Within r2SCAN, GeO<sub>6</sub>SbSc in P4<sub>2</sub>nm is found to have a density of 5.67 g/cm³ and a cohesive energy of 5.33 eV/atom.

Within PBE, BaIr2 in P6/mmm is found to have a volume of 26.2 Å³/atom.

Within PBEsol, the Si(001) surface with 2 Cl and 2 H atoms added (configuration 96384d) is found to have an energy from the start of 0.02 eV.

BiLiTi in P4/nmm was studied in r²SCAN+rVV10, where its largest atomic moment equals 1.18 μB, its magnetisation equals 0.00 T, its size of the spin polarisation at Fermi level equals 0.0 % and its lead of parallel spins over the best other order equals -14 meV per magnetic atom.

Within r2SCAN, Sc2Cu4Si4H in P4mm (no spin) is found to have a density of 5.17 g/cm³, a cohesive energy of 4.40 eV/atom and a states at Fermi level of 0.229 per eV per atom.

Within r2SCAN, Pd<sub>4</sub>RbSr in F-43m is found to have a bulk modulus of 80 GPa.

Within r2SCAN, LiRhSe<sub>2</sub> in P-3m1 is found to have an energy of formation of -0.87 eV/atom.

Within HSE06, Ca(NH2)2 in I41/amd is found to have a calculated band gap of 4.20 eV.

The (221) surface of Pd3ThSe4 in Pm-3n was studied in r²SCAN+rVV10 (remark: perhaps lowered by a distortion), where its surface energy equals 0.87 J/m2.

Within HSE (25% exact exchange in Si, 33% in Ge) defect energies with mass action, SiGe alloy (Ge fraction: 37%, dopant: Ga, doping level: 10^19.4/cm³, growth temperature: 750 °C) is found to have a log10 of the holes per cm³ of 19.40 and a supersaturation of -0.178 eV.

Within PBEsol, Cu<sub>8</sub>S<sub>9</sub>Sn<sub>2</sub> in P1 is found to have a net moment of 0.00 μB/atom.

Within effective-mass theory with HSE06 parameters, Mg-doped GaP (1×10¹³ cm⁻³) under +0.42% strain is found to have a rms radius of 2.49 nm.